- Ti3Bi (Pm-3n): HSE06 calculated electronic band gap 0.00 eV; vs measured: Ti3Bi (phase not stated): band gap = 0 eV (a metal, no gap)
- Ag₄Ca₂Ba₂AsP₃ (Cm, no. 8): PBEsol compression modulus 62 GPa
- LaYTa2O8 (P2), +2.4% biaxial strain in the (001) plane: MGGAC calculated minimum vertical band gap 4.865 eV
- LaBa₂SbO₆ (C2/m, no. 12): PBEsol electron band mass 0.59 m_0
- Zn₃AuPd₂ (P4/mmm, no. 123), (001) biaxial strain, ε_∥ = +1.5%, ε_⊥ = 0: optB86b-vdW calculated electronic band gap 0.00 eV
- Ti2NbGe3 (P-6m2): PBEsol density 7.016 g/cm3, average nearest-neighbor distance 2.707 Å, unit-cell parameter a 2.962 Å, c-axis lattice parameter 12.66 Å, mean Ge-site bond distance (CN = 12) 2.839 Å
- InCrCu₂O₄ (C2/m, no. 12): r2SCAN (remark: not the ground state) cell volume per atom 12.3 A^3/atom
- Rh₆Sc₂B (Fm-3m, no. 225), fixed Ti₂Rh₆B cell: PBEsol electrical resistivity at 300 K 8.9 μΩ·cm
- PbHgCl₆ (R-3, no. 148): AM05 (remark: doubtful) mean clamped-ion dielectric constant 6.077, n_avg (long-wavelength limit, mean over directions) 2.465
- HfSnO4 (Pmmm): DSH calculated minimum vertical band gap 5.032 eV
- MgZnCs₂I₂Br₄ (I4/mmm, no. 139): PBEsol harmonic mean of the directional hole effective masses 0.801 m_0
- FeCu2Ga4 (I4/mmm), -1% biaxial strain in the (100) plane: HSE06 calculated electronic band gap 0.00 eV